DFT results

La2Zn3Ge6 (space group Cmcm) (r2SCAN structure, axes c < a < b) was studied in HSE06 + Boltzmann transport with a constant mean free path (remark: the same calculation in r2SCAN missed its lab check; so anisotropic that a polycrystal's value can lie far from the mean), where its ordinary weak-field Hall coefficient at 295 K (negative if electron-like) (field along a) equals -25.1 ×10⁻¹⁰ m³/C, its ordinary weak-field Hall coefficient at 295 K (negative if electron-like) (field along b) equals 13.9 ×10⁻¹⁰ m³/C, its ordinary weak-field Hall coefficient at 295 K (negative if electron-like) (field along c) equals -21.2 ×10⁻¹⁰ m³/C and its ordinary weak-field Hall coefficient at 295 K (negative if electron-like) (averaged over directions) equals -10.8 ×10⁻¹⁰ m³/C.